DFT (PBEsol) predicts that monoclinic CdZn₂HgSe₃Te (space group Cm, No. 8) (50% unlike-species pairs, Cm ordering) has a mean atomic volume of 27 Å3/atom.